DFT results

1. wurtzite GaN (#186), Mn$_{Ga}$–Ca$_{Ga}$ center, net spin 3 μB at charge 0 and 4 μB at charge -1: HSE06 + one-dimensional multiphonon theory (remark: from an extrapolated curve; other routes probably dominate; such values missed their lab check badly, and real capture can be far faster) direct multiphonon capture cross-section at 300 K (hole capture at charge -1) 6.6e-16 cm², direct multiphonon capture cross-section at 150 K (hole capture at charge -1) 7.6e-16 cm², direct multiphonon capture cross-section at 450 K (hole capture at charge -1) 9e-16 cm², direct multiphonon capture coefficient at 300 K (hole capture at charge -1) 6.7e-09 cm³/s, activation energy of the capture cross-section near 300 K (hole capture at charge -1) 0.01 eV
2. ZnGaInO$_4$ (#10), V$_{In}$ defect, with its cations ordered, on the In site with 6 O neighbours at a mean 2.19 Å, net spin 1 μB at charge 0 and 2 μB at charge -1, in a metastable form at charge 0: HSE06 + one-dimensional multiphonon theory (remark: may be a broken-symmetry spin state; one charge is never the lowest (negative U); the carrier's state changes on the way, so the curve is extrapolated; the carrier changes its orbital on the way; from an extrapolated curve; such values missed their lab check badly, and real capture can be far faster) direct multiphonon capture cross-section at 300 K (electron capture at charge 0) 1.1e-18 cm², direct multiphonon capture cross-section at 150 K (electron capture at charge 0) 1.1e-19 cm², direct multiphonon capture cross-section at 450 K (electron capture at charge 0) 5.2e-18 cm², direct multiphonon capture coefficient at 300 K (electron capture at charge 0) 2.5e-11 cm³/s, activation energy of the capture cross-section near 300 K (electron capture at charge 0) 0.10 eV
3. rutile GeO$_2$, Ag$_{Ge}$ defect, net spin 0 μB at charge +1 and 1 μB at charge 0, in a metastable form at charge +1: HSE06 + one-dimensional multiphonon theory (remark: from an extrapolated curve; other routes probably dominate; such values missed their lab check badly, and real capture can be far faster) direct multiphonon capture cross-section at 300 K (electron capture at charge +1) 6.7e-23 cm², direct multiphonon capture cross-section at 150 K (electron capture at charge +1) 4.5e-23 cm², direct multiphonon capture cross-section at 450 K (electron capture at charge +1) 2.6e-22 cm², direct multiphonon capture coefficient at 300 K (electron capture at charge +1) 1.5e-15 cm³/s, activation energy of the capture cross-section near 300 K (electron capture at charge +1) 0.06 eV
4. β-Si$_3$N$_4$, C$_{Si}$–Al$_{Si}$ center, net spin 0 μB at charge -1 and 1 μB at charge -2: DD-r2SCAN + one-dimensional multiphonon theory with HSE06 coupling (remark: the pair isn't bound at some charges; from an extrapolated curve; such values missed their lab check badly, and real capture can be far faster) direct multiphonon capture cross-section at 300 K (electron capture at charge -1) 5.8e-18 cm²
5. rutile TiO2 (P42/mnm), Ni on Ti's site, net spin 2 μB at charge +2 and 1 μB at charge +1: HISS + one-dimensional multiphonon theory with HSE06 coupling (remark: the same atoms are lower as another defect; the spin is unsure; one charge is never the lowest (negative U); depends on the cell's size; the host also self-traps holes; such values missed their lab check badly, and real capture can be far faster) direct multiphonon capture cross-section at 300 K (hole capture at charge +1) 7.6e-15 cm²
6. β-Ga$_2$O$_3$ (#12), Os$_{Ga}$ defect, on the Ga site with 6 O neighbours at a mean 2.00 Å, net spin 2 μB at charge +1 and 1 μB at charge 0: DD-r2SCAN + one-dimensional multiphonon theory with HSE06 coupling (remark: other routes probably dominate; such values missed their lab check badly, and real capture can be far faster) direct multiphonon capture cross-section at 300 K (electron capture at charge +1) 1.9e-19 cm²
7. zinc-blende GaAs (#216), Ga$_{As}$ defect, net spin 3 μB at charge +1 and 2 μB at charge 0: HISS + one-dimensional multiphonon theory with HSE06 coupling (remark: the spin is unsure; such values missed their lab check badly, and real capture can be far faster) direct multiphonon capture cross-section at 300 K (hole capture at charge 0) 4.9e-14 cm²
8. α-Al$_2$O$_3$, Li$_{Al}$ defect, net spin 2 μB at charge +2 and 1 μB at charge +1: HISS + one-dimensional multiphonon theory with HSE06 coupling (remark: such values missed their lab check badly, and real capture can be far faster) direct multiphonon capture cross-section at 300 K (hole capture at charge +1) 2.2e-19 cm²
9. wurtzite BeO (P63mc), vacancy of O, net spin 0 μB at charge 0 and 1 μB at charge -1: r2SCAN + one-dimensional multiphonon theory with HSE06 coupling (remark: one charge is never the lowest (negative U); from an extrapolated curve; such values missed their lab check badly, and real capture can be far faster) direct multiphonon capture cross-section at 300 K (electron capture at charge 0) 2e-17 cm²
10. cubic Y$_2$O$_3$ (#206), H$_{i}$ defect, net spin 0 μB at charge +1 and 1 μB at charge 0: HSE06 + one-dimensional multiphonon theory (remark: one charge is never the lowest (negative U); from an extrapolated curve; near or past the s-wave limit, so it only shows fast capture; such values missed their lab check badly, and real capture can be far faster) direct multiphonon capture cross-section at 300 K (electron capture at charge +1) 2.9e-14 cm², direct multiphonon capture cross-section at 450 K (electron capture at charge +1) 4.2e-14 cm², direct multiphonon capture coefficient at 300 K (electron capture at charge +1) 4.7e-07 cm³/s, activation energy of the capture cross-section near 300 K (electron capture at charge +1) 0.03 eV
11. baddeleyite (ZrO$_2$), Pt$_{Zr}$ defect, net spin 0 μB at charge 0 and 1 μB at charge -1: DD-r2SCAN + one-dimensional multiphonon theory with HSE06 coupling (remark: one charge is never the lowest (negative U); from an extrapolated curve; depends on where the coupling is taken; such values missed their lab check badly, and real capture can be far faster) direct multiphonon capture cross-section at 300 K (electron capture at charge 0) 1.6e-16 cm²
12. bixbyite In$_2$O$_3$, H$_{i}$–Zn$_{In}$ center, on the In site with 6 O neighbours at a mean 2.19 Å, net spin 1 μB at charge +1 and 0 μB at charge 0, in a metastable form at charge +1: r2SCAN + one-dimensional multiphonon theory with HSE06 coupling (remark: the host also self-traps holes; from an extrapolated curve; such values missed their lab check badly, and real capture can be far faster) direct multiphonon capture cross-section at 300 K (hole capture at charge 0) 1.1e-16 cm²
13. w-AlN, Mo$_{Al}$ defect, net spin 3 μB at charge 0 and 4 μB at charge -1, in a metastable form at charge 0: DD-r2SCAN + one-dimensional multiphonon theory with HSE06 coupling (remark: the carrier changes its orbital on the way; such values missed their lab check badly, and real capture can be far faster) direct multiphonon capture cross-section at 300 K (electron capture at charge 0) 5.6e-19 cm²
14. alpha-quartz SiO$_2$ (#154), V$_{O}$–F$_{O}$ center, net spin 1 μB at charge 0 and 0 μB at charge -1, in a metastable form at charge 0: r2SCAN + one-dimensional multiphonon theory with HSE06 coupling (remark: it has rearranged away from the named sites; one vibration describes it poorly; near or past the s-wave limit, so it only shows fast capture; such values missed their lab check badly, and real capture can be far faster) direct multiphonon capture cross-section at 300 K (electron capture at charge 0) 3.2e-13 cm²
15. A-La$_2$O$_3$, Bi$_{La}$ defect, net spin 1 μB at charge -1 and 0 μB at charge -2: HISS + one-dimensional multiphonon theory with HSE06 coupling (remark: one charge is never the lowest (negative U); the same atoms are lower as another defect; depends on where the coupling is taken; such values missed their lab check badly, and real capture can be far faster) direct multiphonon capture cross-section at 300 K (electron capture at charge -1) 9.1e-17 cm²
16. 4H-SiC (#186), Si$_{C}$–Mg$_{Si}$ center, on the hexagonal site of Si and the quasi-cubic site of C, net spin 2 μB at charge +2 and 1 μB at charge +1, in a metastable form at charge +2: HISS + one-dimensional multiphonon theory with HSE06 coupling (remark: it has rearranged away from the named sites; one charge is never the lowest (negative U); depends on where the coupling is taken; such values missed their lab check badly, and real capture can be far faster) direct multiphonon capture cross-section at 300 K (hole capture at charge +1) 3.2e-18 cm²
17. baddeleyite-type HfO$_2$, V$_{O}$–N$_{O}$ center, on the O site with 3 Hf neighbours at a mean 2.08 Å and the O site with 3 Hf neighbours at a mean 2.08 Å, net spin 0 μB at charge +3 and 1 μB at charge +2, in a metastable form at charge +2: DD-r2SCAN + one-dimensional multiphonon theory with HSE06 coupling (remark: one charge is never the lowest (negative U); from an extrapolated curve; other routes probably dominate; depends on where the coupling is taken; such values missed their lab check badly, and real capture can be far faster) direct multiphonon capture cross-section at 300 K (electron capture at charge +3) 7.2e-18 cm²
18. cubic ZnSe, P$_{Se}$ defect, net spin 1 μB at charge 0 and 0 μB at charge -1: HISS + one-dimensional multiphonon theory with HSE06 coupling (remark: from an extrapolated curve; near or past the s-wave limit, so it only shows fast capture; such values missed their lab check badly, and real capture can be far faster) direct multiphonon capture cross-section at 300 K (hole capture at charge -1) 7.8e-13 cm²
19. ordered Hf$_{0.5}$Zr$_{0.5}$O$_2$ (#7), H$_{i}$–W$_{Hf}$ center, net spin 2 μB at charge +1 and 1 μB at charge 0, in a metastable form at charge +1: HISS + one-dimensional multiphonon theory with HSE06 coupling (remark: a lower electronic state was found; one vibration describes it poorly; near or past the s-wave limit, so it only shows fast capture; such values missed their lab check badly, and real capture can be far faster) direct multiphonon capture cross-section at 300 K (electron capture at charge +1) 3.3e-13 cm²
20. Ge-I, P$_{Ge}$–P$_{Ge}$ center, net spin 1 μB at charge +1 and 0 μB at charge 0: HSE06 + one-dimensional multiphonon theory (remark: the pair isn't bound at some charges; from an extrapolated curve; other routes probably dominate; such values missed their lab check badly, and real capture can be far faster) direct multiphonon capture cross-section at 300 K (electron capture at charge +1) 6.9e-15 cm², direct multiphonon capture cross-section at 150 K (electron capture at charge +1) 1.2e-15 cm², direct multiphonon capture cross-section at 450 K (electron capture at charge +1) 1.2e-14 cm², direct multiphonon capture coefficient at 300 K (electron capture at charge +1) 1.7e-07 cm³/s, activation energy of the capture cross-section near 300 K (electron capture at charge +1) 0.05 eV
21. diamond (C), V$_{C}$–B$_{C}$ center, net spin 0 μB at charge +1 and 1 μB at charge 0: DD-r2SCAN + one-dimensional multiphonon theory with HSE06 coupling (remark: other routes probably dominate; such values missed their lab check badly, and real capture can be far faster) direct multiphonon capture cross-section at 300 K (hole capture at charge 0) 5.5e-19 cm²
22. diamond cubic Si (Fd-3m), C on Si's site next to interstitial Na, net spin 0 μB at charge +1 and 1 μB at charge 0: r2SCAN + one-dimensional multiphonon theory with HSE06 coupling (remark: a lower electronic state was found; one charge is never the lowest (negative U); the pair isn't bound at some charges; one vibration describes it poorly; from an extrapolated curve; other routes probably dominate; such values missed their lab check badly, and real capture can be far faster) direct multiphonon capture cross-section at 300 K (electron capture at charge +1) 4e-18 cm²
23. tetragonal TiSrO$_3$ (#140), Re$_{Ti}$ defect, net spin 0 μB at charge +3 and 1 μB at charge +2: HSE06 + one-dimensional multiphonon theory (remark: the carrier changes its orbital on the way; depends on the cell's size; may include a distortion of the host itself; from an extrapolated curve; other routes probably dominate; such values missed their lab check badly, and real capture can be far faster) direct multiphonon capture cross-section at 300 K (electron capture at charge +3) 8.2e-15 cm², direct multiphonon capture cross-section at 150 K (electron capture at charge +3) 1.3e-14 cm², direct multiphonon capture cross-section at 450 K (electron capture at charge +3) 6.6e-15 cm², direct multiphonon capture coefficient at 300 K (electron capture at charge +3) 9.4e-08 cm³/s, activation energy of the capture cross-section near 300 K (electron capture at charge +3) -0.01 eV